- Co4NiRh [P-6, hexagonal]: DFT (r2SCAN) volume 11.3 Å³ per atom
- FeAl3O6 [Cm]: r2SCAN+U volume 9.9 Å³ per atom
- RbAgCdSe2 [I-4m2]: r2SCAN+rVV10 volume 26.8 Å³ per atom
- Mn2V5O8 [C2/m, monoclinic]: r2SCAN+U formation energy -2.19 eV per atom
- defect chalcopyrite HgIn2Te4 [I-4]: DFT-PBE magnetic moment 0.00 μB per atom
- AuCd4 [Im-3m, cubic]: DFT (r2SCAN) volume 25.1 Å³ per atom
- Ti3PtN [Pm-3m]: DFT (r2SCAN) density 8.62 g/cm³, energy above competing phases -28 meV/atom, cohesive energy 6.24 eV/atom, states at Fermi level 0.45 per eV per atom
- KAlICl3 [Pna21]: DFT (r2SCAN) calculated least direct gap 4.94 eV
- GeN2H2 [Fdd2, orthorhombic]: DFT (r2SCAN) volume 10.1 Å³ per atom
- Li7AsSe2 [I4/mmm, tetragonal]: r2SCAN+rVV10 volume 16.3 Å³ per atom
- La3YTe6 [R-3c]: r2SCAN+D4 formation energy -1.78 eV per atom
- Th3Ni3Sb4 [I-43d, cubic]: r2SCAN with spin-orbit coupling band gap with spin-orbit coupling in r2SCAN 0.78 eV
- CuU3O10 [P-1, triclinic]: DFT (r2SCAN) largest atomic moment 0.67 μB, magnetisation 0.00 T, lead of parallel spins over the best other order -2 meV per magnetic atom
- Rb2NiF5 [P4/mmm, tetragonal], double counting: following, kelvin: 600: PBEsol+DMFT at 600 K, paramagnetic paramagnet's gap by DMFT 4.7 eV, paramagnet's largest lasting local moment along one axis by DMFT 2.8 μB, largest instantaneous local moment along one axis by DMFT 2.84 μB
- LiBeCl3 [C222, orthorhombic]: r2SCAN0 magnetic moment 0.00 μB per atom
- CsNbTe3 [P63mc, hexagonal]: DFT-PBE volume 38.1 Å³ per atom
- La2I3 [P-3m1]: r2SCAN+rVV10 (remark: the magnetic order is undecided) magnetic moment 0.00 μB per atom
- BeCr2O4 [Pnma]: r2SCAN+U magnetic moment 0.00 μB per atom
- Ta3Al2 [P4/mbm], no spin: DFT-PBE volume 17.0 Å³ per atom
- CrVO4 [Cc]: HSE06+D3 formation energy -2.29 eV per atom
- Cr3F7 [Cmmm, orthorhombic]: r2SCAN+U largest atomic moment 2.88 μB, magnetisation 0.00 T, lead of parallel spins over the best other order -119.2 meV per magnetic atom
- MgSn2(BO3)2 [R-3, rhombohedral]: r2SCAN+rVV10 bulk modulus 40 GPa
- HgPt2I6 [P1, triclinic]: r2SCAN+rVV10 volume 33.7 Å³ per atom
- L12 LaTl3 [Pm-3m, cubic]: DFT (r2SCAN) volume 28.7 Å³ per atom
- VSCl [P-3m1, trigonal]: r2SCAN+rVV10 calculated least direct gap 0.29 eV
- NiFe2F6 [P1, triclinic]: r2SCAN+U largest atomic moment 3.42 μB, magnetisation 0.61 T, lead of parallel spins over the best other order -20 meV per magnetic atom
- AgCoP2Se6 [P-31c, trigonal]: r2SCAN+rVV10 formation energy -0.18 eV per atom
- tetragonal TlS [I4/mcm, tetragonal]: HSEsol magnetic moment 0.00 μB per atom
- Sc6Co2In [Immm]: DFT (r2SCAN) magnetic moment 0.01 μB per atom
- cubic perovskite CsCaF3 [Pm-3m, cubic]: an optimally tuned hybrid with spin-orbit coupling calculated band gap 12.02 eV
- PNH3Cl3 [Pmn21]: r2SCAN+rVV10 formation energy -0.65 eV per atom
- YCoBH [P4/nmm]: DFT-PBE density 5.64 g/cm³, energy above competing phases -1 meV/atom, cohesive energy 5.06 eV/atom, states at Fermi level 0.29 per eV per atom